Compound  Space group  Theory  Remark  Density of states within about 0.4 eV of the Fermi level [states/eV per atom]
RuRhAl2  Fm-3m  r2SCAN  doubtful  0.361